the (11-28)[1-100] symmetric tilt grain boundary in hcp Zr
functional: LAK + Landauer transport
remark: the same calculation in r2SCAN missed its lab check; may include another fault beside the boundary; may depend on the cell's size
area-specific resistance: 3.20 fΩ m²
mean probability of electron backscattering at the interface: 63.9 %
Landauer–Büttiker conductance per unit area: 0.1997 ×10¹⁵ S/m²

the N-terminated rock-salt TaN(111) / fcc Rh(111) junction, listed from the bottom up, matched at 3:4 surface cells, strained by up to 0.1%, each crystal's close-packed rows turned from the last one's by 30°
functional: PBEsol + Landauer transport
remark: the same calculation in r2SCAN missed its lab check on sharp joins of pure metals; an idealized interface; a layer is distorted or partly rebuilt
area-specific resistance: 9.73 fΩ m²
mean electron reflection coefficient for incidence from the bottom TaN layer: 94.2 %
average reflection probability R for electrons incident from the upper Rh side: 95.6 %
Landauer–Büttiker conductance per unit area: 0.09754 ×10¹⁵ S/m²

Σ7 (0001) twist grain boundary in hcp Hf
functional: LAK + Landauer transport
remark: the same calculation in r2SCAN missed its lab check; may include another fault beside the boundary
area-specific resistance: 2.63 fΩ m²
mean probability of electron backscattering at the interface: 59.0 %
Landauer–Büttiker conductance per unit area: 0.2242 ×10¹⁵ S/m²